According to r2SCAN, rhombohedral Ti$_3$H (R3m) has an incompressibility of 122 GPa.
At the r2SCAN level, hexagonal Co$_6$GeSi (P-6m2) shows a V/N of 10.9 Å³/atom.
At the r2SCAN level, Pb3Zr6N4 (P63/mmc) shows a V/N of 17.4 Å³/atom.
At the r2SCAN level, hexagonal Mo$_9$Se$_{11}$ (P6$_3$/m) shows a formation energy from the elements of -0.57 eV per atom.
According to r2SCAN, orthorhombic GaLaCaO$_4$ (Pnma) has an incompressibility of 115 GPa.
At the evGW0 level, tetragonal Mg$_2$SeS (I-42d) shows a calculated energy gap of 5.19 eV.
According to r2SCAN+rVV10, Bi2CrV2WO14 (P-1) has an incompressibility of 67 GPa.
At the r2SCAN+rVV10 level, triclinic TcReTlO$_8$ (P-1) shows a formation energy from the elements of -1.45 eV per atom.
At the r2SCAN level, tetragonal MoZr$_2$Si$_2$ (P4/mbm) shows a V/N of 17.1 Å³/atom.
At the r2SCAN+U level, orthorhombic Ti$_{11}$FeO$_{24}$ (Immm) shows a shear elastic modulus of 108 GPa and a modulus of elasticity in tension of 280 GPa.
At the r2SCAN level, hexagonal MoTe (10-10) (P6$_3$/m) shows a surface formation energy of 0.04 J/m².
According to r2SCAN+rVV10, MoB2O6 (P21) has a calculated energy gap of 3.65 eV.